Simulation summary

r2SCAN gives dissolved Zr in Ni2Al3 (P-3m1) (Δμ_i ≤ 0 and vacancy E_f ≥ 0 as the only bounds on the rich limits, no limits from other compounds) (remark: this method missed its lab check; this route is in doubt) an equilibrium activation energy of diffusion by Ni vacancies, from its most stable site (Ni-rich) of 6.82 eV, an equilibrium activation energy of diffusion by Al vacancies, from its most stable site (Ni-rich) of 2.75 eV, an equilibrium activation energy of diffusion by Ni vacancies, from its most stable site (Al-rich) of 2.58 eV and an equilibrium activation energy of diffusion by Al vacancies, from its most stable site (Al-rich) of 3.84 eV. PBEsol on r²SCAN geometries predicts that dissolved Fe in NiSi2 (Fm-3m) (rich limits set by the pure elements or spontaneous vacancies, ignoring other compounds) (remark: the same calculation in r2SCAN missed its lab check) has an equilibrium activation energy of diffusion by Ni vacancies, from its most stable site (Ni-rich) of 6.90 eV and an equilibrium activation energy of diffusion by Ni vacancies, from its most stable site (Si-rich) of 5.55 eV. optB86b-vdW on r²SCAN geometries predicts that dissolved Be in nickel monoaluminide (Pm-3m) (Δμ_i ≤ 0 and vacancy E_f ≥ 0 as the only bounds on the rich limits, no limits from other compounds) (remark: the same calculation in r2SCAN missed its lab check; this route is in doubt) has an equilibrium activation energy of diffusion by Ni vacancies, from its most stable site (Ni-rich) of 5.29 eV, an equilibrium activation energy of diffusion by Al vacancies, from its most stable site (Ni-rich) of 2.66 eV, an equilibrium activation energy of diffusion by Ni vacancies, from its most stable site (Al-rich) of 2.27 eV and an equilibrium activation energy of diffusion by Al vacancies, from its most stable site (Al-rich) of 3.90 eV. optB86b-vdW on r²SCAN geometries predicts that dissolved Ca in Ni3Si (Pm-3m) (rich limits set by the pure elements or spontaneous vacancies, ignoring other compounds) (remark: the same calculation in r2SCAN missed its lab check; this route is in doubt) has an equilibrium activation energy of diffusion by Ni vacancies, from its most stable site (Ni-rich) of 3.76 eV and an equilibrium activation energy of diffusion by Ni vacancies, from its most stable site (Si-rich) of 1.54 eV.